Compound; Space group; Case; Theory; Remark; Result
Ti2W2C3; R3m; neutral W-on-Ti antisite (6-fold site), 28-atom cell; r2SCAN+D3(BJ)-ATM+SOC; -; DOS within ~0.4 eV of EF 0.373 states/eV per atom
Hf2ZrCo2Si3; Cmcm; neutral Si vacancy (next to 3 Co, 4 Hf, 1 Si and 1 Zr), 48-atom cell; PBEsol; -; DOS within ~0.4 eV of EF 0.753 states/eV per atom
tetragonal Al2Mo5Ti; P-4m2; Ge atom occupying an Al lattice site (Ge_Al), substitution level 1/8; vdW-DF2; -; DOS within ~0.4 eV of EF 0.627 states/eV per atom
trigonal NbTa4Ti3C4; P3m1; Hf atom occupying a Nb lattice site (Hf_Nb), substitution level 1/4; r2SCAN; -; DOS within ~0.4 eV of EF 0.621 states/eV per atom
orthorhombic Al3Zn4AgY2; C222; -; HSE06; doubtful; DOS within ~0.4 eV of EF 0.310 states/eV per atom
tetragonal In9Y2Ca; P4/mmm; Mg atom occupying an In lattice site (Mg_In) (site 1 of 4), substitution level 1/18; HISS; -; DOS within ~0.4 eV of EF 0.350 states/eV per atom
trigonal HfCrAs2; P-3m1; Mo atom occupying a Hf lattice site (Mo_Hf), substitution level 1/8; mBEEF; -; "DOS within ~0.4 eV of EF 0.416 states/eV per atom; spin polarization near the Fermi level -0.39 %; total spin moment per cell 0.195 μ_B; largest local magnetic moment (spin contribution) 3.256 μ_B"
monoclinic NbZrSe3Te; Pm; -; rVV10; -; "DOS within ~0.4 eV of EF 0.547 states/eV per atom; arithmetic mean of the Voigt and Reuss shear moduli 23.83 GPa; Young's modulus (Voigt–Reuss–Hill average) 59.10 GPa; maximum zone-centre vibrational frequency of the computational cell 261.8 cm⁻¹; VRH Poisson's ratio 0.240"
trigonal Ni3Pd2Co3; P3m1; Ag atom occupying a Ni lattice site (Ag_Ni) (site 3 of 3), x_Ag = 8.33%; PBEsol; -; "DOS within ~0.4 eV of EF 1.179 states/eV per atom; spin polarization near the Fermi level -67.90 %; total spin moment per cell 31.05 μ_B; largest local magnetic moment (spin contribution) 1.875 μ_B"
tetragonal SnCdS2; P4/mmm; neutral S antisite on the Sn site (S_Sn), cell size N_atoms = 32; HISS; -; DOS within ~0.4 eV of EF 0.163 states/eV per atom
La4GeAsS2; P2/m; neutral Ge-on-S antisite (site 1 of 2), 32-atom cell; r2SCAN; -; DOS within ~0.4 eV of EF 0.233 states/eV per atom
PdPtGe; P63mc; Al substituting for Ge, 1 in 12; r2SCAN+D3(BJ); -; DOS within ~0.4 eV of EF 0.322 states/eV per atom
rhombohedral SnAu2Ba; R-3m; Cd atom occupying an Au lattice site (Cd_Au), substitution level 1/16; HSE06; -; DOS within ~0.4 eV of EF 0.315 states/eV per atom
Y8C3N; R-3m; -; HSE06; -; "DOS within ~0.4 eV of EF 0.487 states/eV per atom; arithmetic mean of the Voigt and Reuss shear moduli 43.85 GPa; Young's modulus (Voigt–Reuss–Hill average) 110.0 GPa; C11 178.9 GPa; C12 46.55 GPa; C13 23.28 GPa"
tetragonal Pd3W; I4/mmm; -; revTPSS; -; DOS within ~0.4 eV of EF 0.642 states/eV per atom
monoclinic Mn2VZrHf2Si4; Cm; -; PBEsol; -; "DOS within ~0.4 eV of EF 0.780 states/eV per atom; arithmetic mean of the Voigt and Reuss shear moduli 93.16 GPa; Young's modulus (Voigt–Reuss–Hill average) 236.8 GPa; maximum zone-centre vibrational frequency of the computational cell 501.7 cm⁻¹; alloy formation enthalpy from the C2/m parent compounds HfZrMnSi2 and HfVMnSi2 15.40 meV/atom; VRH Poisson's ratio 0.271"
cubic Cr4GeSe8; F-43m; neutral Ge antisite on the Se site (Ge_Se) (3-fold site), cell size N_atoms = 26; HSE06; -; "DOS within ~0.4 eV of EF 0.144 states/eV per atom; spin polarization near the Fermi level -26.58 %; total spin moment per cell 22.13 μ_B; largest local magnetic moment (spin contribution) 3.074 μ_B"
Mg2Pd5Au5; C2/m; neutral Mg-on-Pd antisite (next to 6 Au, 2 Mg and 4 Pd), 36-atom cell; r2SCAN; -; DOS within ~0.4 eV of EF 0.321 states/eV per atom
Co3Si; P63/mmc; Li substituting for Si, 16.7% Li; r2SCAN; doubtful: the cells may be in different spin or electronic states, so their differences needn't come from the stated change; "DOS within ~0.4 eV of EF 0.930 states/eV per atom; total spin moment per cell 25.61 μ_B"
cubic V3Zr3C; Fd-3m; Ti atom occupying a vanadium lattice site (Ti_V) (site 1 of 2), substitution level 1/12; PBEsol; -; DOS within ~0.4 eV of EF 1.236 states/eV per atom
trigonal Ta3Zr2HfN6; P3m1; -; HISS; -; DOS within ~0.4 eV of EF 0.235 states/eV per atom
orthorhombic Co4HfSc3; Pmmm; -; WC; -; "DOS within ~0.4 eV of EF 0.570 states/eV per atom; spin polarization near the Fermi level 17.79 %; largest local magnetic moment (spin contribution) 0.550 μ_B"
Ba4Ag2Ga; R-3m; Pt substituting for Ag, 1 in 8; LDA; -; DOS within ~0.4 eV of EF 0.776 states/eV per atom
L12 titanium trialuminide; Pm-3m; Ta atom occupying a Ti lattice site (Ta_Ti), substitution level 1/8; optPBE-vdW; -; DOS within ~0.4 eV of EF 0.569 states/eV per atom
monoclinic NiCo3P4; Pm; neutral missing P atom (v_P) (next to 4 Co and 2 Ni), cell size N_atoms = 32; SOGGA; -; DOS within ~0.4 eV of EF 0.495 states/eV per atom
SnGe7; C2/m; Tl substituting for Sn, 1 in 4; HSE06; -; DOS within ~0.4 eV of EF 0.118 states/eV per atom
tetragonal AlIrO4; I4_1md; neutral N at an interstitial site (N_i), cell size N_atoms = 48; HSE06; -; DOS within ~0.4 eV of EF 0.158 states/eV per atom
Rh4Ni; I4/mmm; neutral C interstitial, 25-atom cell; PBEsol; -; DOS within ~0.4 eV of EF 1.371 states/eV per atom
monoclinic Ir2Cu2Ag2Ni; Cm; -; HSE06; -; DOS within ~0.4 eV of EF 0.593 states/eV per atom
cubic trisilver arsenate (Ag3AsO4); P-43n; Ta atom occupying an As lattice site (Ta_As), substitution level 1/4; r2SCAN+SOC; doubtful: the average over energy may be far from the value at the Fermi level itself, and can even change the other way; DOS within ~0.4 eV of EF 0.181 states/eV per atom
tetragonal Au3Cr; I4/mmm; -; N12; -; "DOS within ~0.4 eV of EF 0.402 states/eV per atom; largest local magnetic moment (spin contribution) 3.547 μ_B"
hexagonal Ga3Ag2RhY3; P-62m; -; rVV10; -; DOS within ~0.4 eV of EF 0.776 states/eV per atom